First-principles data

AuMnO2 (R-3m), on the lattice of AuCoO2; r2SCAN; density of states within about 0.2 eV of the Fermi level 0.518 states/eV per atom; mean Fermi velocity 2.272 10⁵ m/s; spin polarisation near the Fermi level 98.22 %; largest spin moment on one atom 3.752 μB
ZrPd3Ge4 (Pm); optPBE-vdW; density of states within about 0.2 eV of the Fermi level 0.556 states/eV per atom
TaZr₂S₂Se₄ (P3m1); r²SCAN+rVV10; density of states within about 0.2 eV of the Fermi level 0.376 states/eV per atom
ScO₂ (Fm3̄m); r²SCAN+rVV10; density of states within about 0.2 eV of the Fermi level 1.053 states/eV per atom; mean Fermi velocity 2.730 10⁵ m/s; energy relative to the C2/m structure 398.4 meV/atom
Y₃Ni₂MnAl₃ (P6̄2m), -0.75% biaxial strain in the (0001) plane; r2SCAN; density of states within about 0.2 eV of the Fermi level 0.626 states/eV per atom; spin polarisation near the Fermi level 18.28 %; largest spin moment on one atom 3.171 μB
Ti₂GaC (R3m); SOGGA11; density of states within about 0.2 eV of the Fermi level 0.347 states/eV per atom; mean Fermi velocity 4.206 10⁵ m/s
TiW₂NiSi₄ (Pm), +2.4% uniaxial strain along [010], other dimensions held; r²SCAN+rVV10; density of states within about 0.2 eV of the Fermi level 0.621 states/eV per atom; energy relative to the unstrained cell 6.232 meV/atom; uniaxial stress, positive in tension 5.931 GPa
Ta₇Ni (Im3̄m), +0.75% biaxial strain in the (110) plane; HSE06; density of states within about 0.2 eV of the Fermi level 0.897 states/eV per atom; energy relative to the unstrained cell 1.216 meV/atom; mean in-plane stress, positive in tension 1.343 GPa
MgTi₂C (R3̄m), +3.6% shear strain between [11-20] and [0001]; r2SCAN; density of states within about 0.2 eV of the Fermi level 0.462 states/eV per atom; mean Fermi velocity 3.192 10⁵ m/s; energy relative to the unstrained cell 0.465 meV/atom; shear stress 0.620 GPa
GdZrSb (I4/mmm); r2SCAN; density of states within about 0.2 eV of the Fermi level 0.657 states/eV per atom; spin polarisation near the Fermi level -21.48 %; largest spin moment on one atom 6.990 μB
MoNbV₂C₃ (R3m); r²SCAN+SOC; density of states within about 0.2 eV of the Fermi level 0.557 states/eV per atom
V3RhPt4 (Amm2), at 8 GPa; vdW-DF-cx; density of states within about 0.2 eV of the Fermi level 0.998 states/eV per atom
PdAl₂ (Fm3̄m); LDA; density of states within about 0.2 eV of the Fermi level 0.380 states/eV per atom; mean Fermi velocity 10.61 10⁵ m/s
IrNiSi (P4/nmm); PBEsol; density of states within about 0.2 eV of the Fermi level 0.780 states/eV per atom
VPt4Si5 (P3m1), +1.6% biaxial strain in the (0001) plane; PBEsol; density of states within about 0.2 eV of the Fermi level 0.376 states/eV per atom; energy relative to the unstrained cell 7.695 meV/atom; mean in-plane stress, positive in tension 4.787 GPa
MoCo2IrSi5 (Cm); BEEF-vdW; density of states within about 0.2 eV of the Fermi level 0.335 states/eV per atom
Hg₂Mg₂STe₃ (Pmmm); optB88-vdW; density of states within about 0.2 eV of the Fermi level 0.268 states/eV per atom
B1 CdSe, +5.4% shear strain between [110] and [001]; WC; density of states within about 0.2 eV of the Fermi level 0.282 states/eV per atom; mean Fermi velocity 4.304 10⁵ m/s; energy relative to the unstrained cell 5.394 meV/atom; shear stress 1.431 GPa
Cs₃OsO₄ (I4/mmm); PBEsol; density of states within about 0.2 eV of the Fermi level 0.659 states/eV per atom; spin polarisation near the Fermi level 98.65 %; largest spin moment on one atom 0.602 μB
AlB2-type NbB₂ (P6/mmm), +3.6% biaxial strain in the (10-10) plane; r2SCAN; density of states within about 0.2 eV of the Fermi level 0.374 states/eV per atom; mean Fermi velocity 7.792 10⁵ m/s; energy relative to the unstrained cell 43.65 meV/atom; mean in-plane stress, positive in tension 19.90 GPa
Ti₂IrRh₅ (I4/mmm); BEEF-vdW; density of states within about 0.2 eV of the Fermi level 0.966 states/eV per atom
Sc₂LiCu₂ (I4/mmm), on the lattice of Sc2PtCu2; HSE06; density of states within about 0.2 eV of the Fermi level 0.447 states/eV per atom
Heusler TiFe₂Ga; PBEsol; density of states within about 0.2 eV of the Fermi level 0.882 states/eV per atom; mean Fermi velocity 1.973 10⁵ m/s; spin polarisation near the Fermi level -78.33 %; largest spin moment on one atom 0.564 μB
RhAl₃ (P6₃/mmc); SCAN; density of states within about 0.2 eV of the Fermi level 0.199 states/eV per atom
Ti₃Pd₅ (P4/mmm), -2.4% uniaxial strain along [100]; r2SCAN; density of states within about 0.2 eV of the Fermi level 0.660 states/eV per atom; energy relative to the unstrained cell 1.622 meV/atom; uniaxial stress, positive in tension -1.088 GPa
Zr₄Hg (C2/m); LDA; density of states within about 0.2 eV of the Fermi level 1.071 states/eV per atom
Ta2W4Mo (R-3m); r2SCAN; density of states within about 0.2 eV of the Fermi level 0.368 states/eV per atom
TaNiAgAl (F4̄3m); PBEsol; density of states within about 0.2 eV of the Fermi level 0.527 states/eV per atom; mean Fermi velocity 4.417 10⁵ m/s
hexagonal close-packed Al; r2SCAN; density of states within about 0.2 eV of the Fermi level 0.393 states/eV per atom; mean Fermi velocity 15.12 10⁵ m/s; shear modulus (Hill average) 30.14 GPa; Young's modulus (Hill average) 81.28 GPa; elastic constant C11 143.1 GPa; elastic constant C12 67.62 GPa; vs measured: Al (Fm-3m): shear modulus = 25 GPa (approximate), Young's modulus = 70 GPa (bulk)
NbIr4Al (F-43m); MS-PBEl; density of states within about 0.2 eV of the Fermi level 0.878 states/eV per atom
UAl₂ (Fd3̄m), +3% uniaxial strain along [001], other dimensions held; HSE06; density of states within about 0.2 eV of the Fermi level 0.325 states/eV per atom; spin polarisation near the Fermi level -19.58 %; largest spin moment on one atom 2.544 μB
CaCu₂In (R3̄m); LDA; density of states within about 0.2 eV of the Fermi level 0.390 states/eV per atom; mean Fermi velocity 7.737 10⁵ m/s; shear modulus (Hill average) 27.52 GPa; Young's modulus (Hill average) 69.89 GPa; elastic constant C11 150.4 GPa; elastic constant C12 76.35 GPa